Computed values

formula	symmetry	theory	result
trigonal AgCuPt	P3m1	r2SCAN	states at the Fermi level per eV per atom of its element (Pt 5d) 0.52; states at the Fermi level per eV per atom of its element (Cu 3d) 0.11; states at the Fermi level per eV per atom of its element (Ag 4d) 0.040
tetragonal CrNb$_{2}$O$_{6}$	P4$_{2}$/mnm	r2SCAN+U	energy of formation -2.80 eV/atom
tetragonal AgAs$_{2}$LiRa	I-4m2	r2SCAN	states at Fermi level with spin-orbit coupling 0.08 per eV per atom
cubic CoPt$_{7}$	Fm-3m	r2SCAN	interband ε2 (3 eV) 11; interband ε2 (5 eV) 4.9
tetragonal MnRu$_{3}$Ti$_{4}$	P4/mmm	r2SCAN	energy of formation -0.66 eV/atom
tetragonal FeLiRbSe$_{2}$	I-4m2	r2SCAN	energy above hull 33 meV/atom; cohesive energy 3.46 eV/atom; density 4.15 g/cm³
TbTiGe	I4/mmm	r2SCAN	unscreened plasma energy of free electrons 2.63 eV; least unscreened plasma energy over polarisations 1.90 eV; lowest plasmon 15.56 eV; sunlight absorbed by an opaque piece 53 %; daylight through a 10 nm film 26 %; width of hyperbolic range 0.00 eV
triclinic GaO$_{5}$V$_{2}$	P-1	r2SCAN+U	gap slope with pressure -9.8 meV/GPa; computed gap slope with log volume 2.04 eV; computed least direct gap slope with log volume 1.99 eV; log moment slope with log volume 0.26; hydrostatic bulk modulus 209 GPa